First-principles data

When a substitutional Cl impurity at the C site paired with a substitutional Sc impurity at the Si site in 4H-silicon carbide (lowest-energy structure taken separately for each charge) is calculated with DD-r²SCAN (remark: not checked against measurements), the transition level above valence band (+2/+1) is 2.28 eV, the pressure coefficient of the transition level's height above the valence band (+2/+1) is 8 meV/GPa and the pressure coefficient of the transition level's depth below the conduction band (+2/+1) is -5 meV/GPa.

We ran r²SCAN on HSE06 geometries on a substitutional Cl impurity at the O site paired with a substitutional Ta impurity at the Zr site in monoclinic zirconia (charge +1, spin 1/2, on the O site with 3 Zr at a mean 2.09 Å, about C1 symmetry, nucleus: Ta with 6 O at 2.03 to 2.20 Å and 1 Cl at 2.37 Å, part of the defect and with the most spin) (remark: transition-metal guests' couplings missed their lab check; the orbital term is left out, and may be large; the isotropic part lacks core polarization; in a test radical the isotropic part was over 25% off the all-electron value) and found that its axial ¹⁸¹Ta hyperfine coupling b (A∥ = a + 2b) is 39.3 MHz.

We ran r²SCAN on PBEsol geometries on random substitution of aluminum by tin in ruthenium aluminide (RuAl) (Pm-3m) (50% of Al sites, equivalent to 25.0 per 100 total lattice sites) and found that its density of states at the Fermi level is 0.39 states/(eV atom).

When CH3CH2O adsorbed on Ru(0001) precovered with 1.3 cod per nm² (1.59 nm² cell, cod: 1,5-cyclooctadiene) is calculated with rev-vdW-DF2, the shortest bond from adsorbate O to surface Ru is 2.15 Å, the C-H bond length within the adsorbate is 1.10 Å, the C-C bond length within the adsorbate is 1.51 Å and the C-O bond length within the adsorbate is 1.44 Å.

We ran ωB97M-V//PBE0-D3(BJ) on the gas-phase reaction Rh(iPr-amd)3 + H2 → RhH(iPr-amd)2 + HiPr-amd (iPr-amd: N,N'-diisopropylacetamidinato) (remark: not checked against measurements) and found that its Gibbs energy of reaction at 500 K and 1 bar is -5 kJ/mol and its Gibbs energy of reaction at 700 K and 1 bar is -33 kJ/mol.

When Pt diffusion via vacancies in tungsten carbide (WC) (P-6m2) (substituting for C, as a complex with a vacant C site) is calculated with optB86b-vdW on r²SCAN geometries (remark: the same calculation in r2SCAN missed its lab check; an upper bound), the activation energy of diffusion at a fixed vacancy concentration is 2.82 eV.

When the third transition state in the aqueous cleavage of the Si-O bond of Si(OH)3-OB(OH)3⁻ (a cluster model of borosilicate glass) by HF2⁻ with NH4⁺ (3 further explicit waters, etchant at 1 mol/L, its parts already together, associative path; at this point: Si-O breaks) is calculated with ωB97M-V/SMD//B3LYP-D4, the Si-O Wiberg bond order (bond to the leaving group) is 0.11, the intrinsic atomic orbital charge on the central Si is 1.95 e and the intrinsic atomic orbital charge on the leaving O is -0.77 e.

We ran r²SCAN with semicore states on an O atom (bonded to 1 In, 1 Ga and 1 Zn at 1.81 to 2.48 Å) in In-Ga-Zn oxide (amorphous, 1:2:1 metal atomic ratio) (defect-free quenched configuration #6) (remark: such values missed their lab check; a learned potential made the glass) and found that its quadrupole coupling C_Q of ¹⁷O is -4.48 MHz.

We ran r²SCAN+rVV10 on the band of the O-H stretch of hydrogen-bonded OH bonded to two Hf (the lower in wavenumber of 2 such; one mode per cell) at the reacting site after the step O-H* + MoF6 → O-MoF5* + HF on hydroxylated monoclinic HfO2(-111), with 2.3 terminal OH and 2.3 bridging OH per nm² (1.3 nm² cell) (remark: such values missed their lab check in r2SCAN+rVV10; other bonds also changed, which the equation doesn't show; the product may have lower forms; rough for a hydrogen-bonded group) and found that its anharmonic wavenumber (Morse estimate) is 2910 cm-1.

We ran rev-vdW-DF2 on the band of the bend of CH bonded to two C, Ir and Pt (mixed with the bend of CH bonded to two C and Pt; C-C stretch of CH bonded to two C and Pt; the 2nd highest in wavenumber of 4 such; one mode per cell) at the reacting site after the step Pt(MeCp)Me3 → C9H15Pt* + H* (Pt(MeCp)Me3 dissociates at a C-H bond of the ring's methyl) on Ir(111) with a (2×2) O adlayer at quarter-monolayer coverage in fcc hollows (cell area 1.0 nm²) (remark: not checked against measurements; the product may have lower forms) and found that its infrared intensity (per cell, field normal to the surface) is 0.1 km/mol.

We ran PBEsol on the band of the symmetric N-C stretch of CH3 bonded to N (one mode per cell) at the reacting site before the step O-Hf(C5H5)(NMe2)(OH)* + H2O → O-Hf(C5H5)(OH)2* + HNMe2 (earlier: HfCp(NMe2)3 binds at O-H and loses NMe2 as HNMe2, then H2O replaces the grafted group's NMe2 with OH, releasing HNMe2) on OH-terminated α-cristobalite SiO2(101) with 4.9 single Si-OH groups per nm² (cell area 1.6 nm²) (remark: such values missed their lab check in r2SCAN+rVV10) and found that its harmonic wavenumber is 957 cm-1.

We ran optB88-vdW//rev-vdW-DF2 on Sc(N(CH3)2)3 adsorbed on Al/Sc-terminated Al3Sc(111) precovered with 5.4 C2H5 per nm² (surface cell area 2.03 nm²) (remark: the same calculation in rev-vdW-DF2 missed its lab check on clean surfaces) and found that its adsorption energy (negative if bound) is -1.20 eV.